Si5C3Ge2 in R3m, B substituting for C (site 3 of 3), 16.7% B by r²SCAN -> density of states within about 0.4 eV of the Fermi energy 0.153 states/eV per atom
orthorhombic FeMnNiPd in Pmm2, no. 25, (110) surface, thickness t = 6.4 Å by GGA-PBEsol -> work function φ 4.8 eV
Cu3Ni, (111) slab, t ≈ 8 Å, outermost Cu atoms replaced with Pt by GGA-PBEsol -> theoretical energy gap 0.0 eV
monoclinic HfN4TiZr2 in P2/m, no. 10, neutral N-site vacancy (VN) (next to 1 Hf, 2 Ti and 3 Zr), 32-atom cell, chemical potentials of the pure elements by r²SCAN -> formation energy E_f 3.2 eV
orthorhombic CsPbBr3 (cesium lead bromide) in Pnma, no. 62 by revPBE -> theoretical smallest direct gap 2.925 eV
NbWS3Se in P3m1 by vdW-DF -> bulk modulus B0 42 GPa
Zr in Cmcm by PW91 -> theoretical energy gap 0.0 eV [lab value: Zr (phase not stated): band gap 0 eV (a metal, no gap)]
Mg6Te5Se in P31m by PET-OMat-S (machine-learned potential) -> average volume per atom 33 A^3/atom
orthorhombic B2ScTa in Pmn21, no. 31, (100) surface, thickness t = 9.4 Å by GGA-PBE -> work function φ 3.6 eV
orthorhombic ordered Cs0.75Rb0.25Cl in Cmmm, no. 65, neutral antisite Cs on the Rb sublattice (CsRb), 32-atom cell, chemical potentials of the pure elements by LDA (remark: doubtful: it includes the strain energy of another functional's geometry) -> formation energy E_f -0.3 eV
orthorhombic IrSbTe in Pca21, no. 29, (100) surface, thickness t = 12.8 Å by LDA -> ionization energy 5.0 eV
hexagonal C3PbSi2 in P63mc, no. 186, neutral antisite C on the Si sublattice (CSi) (site 2 of 2), 36-atom cell, chemical potentials of the pure elements by PBEsol+D3(BJ) (remark: doubtful: it includes the strain energy of another functional's geometry) -> formation energy E_f 4.6 eV